First-principles data

crystal & case & functional & remark & result \\
\hline
antipolar orthorhombic (Pbca) HfO2 with Sc on 6.25% of the cation sites and V on 6.25% of the cation sites & stress-free, one quasi-random Hf28Sc2V2O64 cell & PBEsol & not checked against measurements & calculated band gap (counting any defect levels) 1.73 eV \\
monoclinic P21/c ZrO₂ with 12.5% cation-site Gd doping and 3.12% of O sites vacant for charge compensation & coherent with the (001) plane of the polar phase at +2% biaxial strain, in its own most stable orientation, one SQS supercell (Zr₂₈Gd₄O₆₂) & LDA & not checked against measurements; 4f levels left out & calculated band gap (counting any defect levels) 3.52 eV \\
polar orthorhombic (Pca21) ZrO2 with Sn on 6.25% of the cation sites & clamped to the polar phase's (111) plane at +2% biaxial strain, in its own lowest orientation, one quasi-random Zr30Sn2O64 cell & HSE06 on r²SCAN+rVV10 geometries & not checked against measurements & calculated band gap (counting any defect levels) 5.36 eV \\
wurtzite AlN with Be on 12.5% of the cation sites and Sn on 12.5% of the cation sites & stress-free, one quasi-random Al36Be6Sn6N48 cell, uniform polarization reversal through the layered hexagonal structure & HSE06 on r²SCAN+rVV10 geometries & - & calculated band gap (at the transition state) 2.65 eV \\
Hf₀.₅Zr₀.₅O₂ in the tetragonal P42/nmc phase with 6.25% germanium and 6.25% titanium substitution on the cation sublattice & fully relaxed, single Hf₁₄Zr₁₄Ge₂Ti₂O₆₄ SQS & HSE06 on r²SCAN+rVV10 geometries & not checked against measurements & calculated band gap (counting any defect levels) 4.63 eV \\
antipolar orthorhombic (Pbca) HfO2 with Y on 6.25% of the cation sites and compensating vacancies on 1.56% of the O sites & clamped to the polar phase's (001) plane at +2% biaxial strain, in its own lowest orientation, one quasi-random Hf30Y2O63 cell & PBEsol & not checked against measurements & calculated band gap (counting any defect levels) 3.86 eV \\
GaSe monolayer on a polar CuBiP₂Se₆ monolayer & √3×√3/1×1 supercell, twist angle 30°, polar layer strained to match, its polarization pointing away from GaSe, which is on its Cu-free side & HSE06 on r²SCAN+rVV10 geometries & not checked against measurements & calculated band gap 2.16 eV \\
Janus WSSe homobilayer with atomic sequence Se-W-S-S-W-Se and stacking sequence AbA BcB from bottom to top & P = 1 GPa along the layer normal, ABC notation starting at the bottom, uppercase for anion sites & HSE06 on r²SCAN+rVV10 geometries & not checked against measurements & calculated band gap 1.54 eV \\
a bilayer of GaSe-type GaInS2 (S-In-Ga-S from the bottom) on GaSe-type GaInS2 (S-Ga-In-S from the bottom) in AbbA BccB stacking & sites lettered from the bottom, anions in capitals & rev-vdW-DF2 with spin-orbit coupling & not checked against measurements & calculated band gap 1.40 eV \\
cubic zinc-blende GaN with 4.17% of the cations substituted by Li and 4.17% by P & fully relaxed, single Ga₄₄Li₂P₂N₄₈ SQS & r²SCAN+rVV10 & the same calculation in HSE06 missed its lab check & calculated band gap (counting any defect levels) 0.85 eV \\
Sr:Hf₀.₅Zr₀.₅O₂ in the antipolar Pbca phase, 6.25 cation% Sr, with compensating V_O on 3.12% of O sites & coherent with the (111) plane of the polar phase at +2% biaxial strain, in its own most stable orientation, one SQS supercell (Hf₁₅Zr₁₅Sr₂O₆₂) & HSE06 on r²SCAN+rVV10 geometries & not checked against measurements & calculated band gap (counting any defect levels) 5.45 eV \\
180°-rotated stack of CdI₂-type monolayer ZnBr₂ on monolayer SnSe₂ with AbC AcB registry & atomic planes listed from the bottom, A/B/C for anions, layers strained to share one in-plane unit cell & HSE06 on r²SCAN+rVV10 geometries & not checked against measurements & calculated band gap 1.44 eV \\
layered hexagonal (held flat) Zn0.67Mg0.33O with Zr on 2.08% of the cation sites and compensating vacancies on 2.08% of the cation sites & stress-free, one quasi-random Zn30Mg16ZrO48 cell & r²SCAN & the same calculation in HSE06 missed its lab check & calculated band gap (counting any defect levels) 2.07 eV \\
Zn₀.₆₇Mg₀.₃₃O in the flat-layer P6_3/mmc-type hexagonal structure (planarity imposed), cation sites 4.17% occupied by Al and 2.08% vacant for charge neutrality & fully relaxed, single Zn₂₉Mg₁₆Al₂O₄₈ SQS & HSE06 on r²SCAN+rVV10 geometries & this method missed its lab check & calculated band gap (counting any defect levels) 3.16 eV \\
wurtzite Al0.67Sc0.33N with Ca on 2.08% of the cation sites and Ti on 2.08% of the cation sites & stress-free, one quasi-random Al30Sc16TiCaN48 cell, lowest unconstrained path found for polarization reversal in 48 formula units & HSE06 on r²SCAN+rVV10 geometries & - & calculated band gap (at the transition state) 2.65 eV \\
vacancy-compensated Sr-doped Pca2₁ HfO₂, Sr on 6.25% of cation sites and vacancies on 3.12% of O sites & (001) thin film, in-plane biaxial strain -2%, one Hf₃₀Sr₂O₆₂ quasirandom supercell, homogeneous ferroelectric switching along the polar/spacer layer-exchange path & HSE06 on r²SCAN+rVV10 geometries & - & calculated band gap (at the transition state) 5.56 eV \\